Computed values

adsorbate-free Si(100) with tilted dimers in a p(2×2) arrangement, band of the symmetric Hf-Cl stretch of Cl bonded to Hf (one mode per cell) at the reacting site after the step HfCl3* → HfCl2* + Cl* (earlier: HfCl4 dissociates at its bond to Cl), 1.2 nm² cell | r2SCAN+rVV10 (remark: the product may have lower forms) | average bond length for the stretching mode: 2.306 Å | axial component of the bond's Cartesian interatomic force constant: 15.4 eV/Å²
amorphous oxide with a metal composition of In:Ga:Zn = 1:1:2, Zn atom (bonded to 4 O; 3.23 Å from the defect) at an O vacancy with one H 3.4 Å away (charge -1; as H on metal; the missing O was bonded to 1 Ga and 3 Zn; the metals nearest to the vacant site are Zn at 1.5 Å, Ga at 1.6 Å, Zn at 2.8 Å, Zn at 3.3 Å and Zn at 3.4 Å) | HSE06 on r2SCAN geometries (remark: such values missed their lab check; a learned potential made the glass; metals trap two of the electrons, and in HSE06 such forms are almost never as stable as charge +1; the sign means little, as η is near 1) | electric quadrupole interaction constant C_Q(⁶⁷Zn): 18.4 MHz